InAg4Mg3 (P4/mmm, #123) | r²SCAN | hyperbolic spectral bandwidth Δ(ħω): 0.00 eV | avg. Im ε_inter for λ from 800 to 2500 nm: 15
Au3Pd2Ca4 (P-3m1, #164) | r²SCAN | hyperbolic spectral bandwidth Δ(ħω): 0.00 eV | avg. Im ε_inter for λ from 800 to 2500 nm: 39
PtPd4Nb5 (P4/mmm, #123) | r²SCAN | hyperbolic spectral bandwidth Δ(ħω): 0.00 eV | avg. Im ε_inter for λ from 800 to 2500 nm: 43
YAg8Al4 (I4/mmm) | r²SCAN | hyperbolic spectral bandwidth Δ(ħω): 0.00 eV | avg. Im ε_inter for λ from 800 to 2500 nm: 44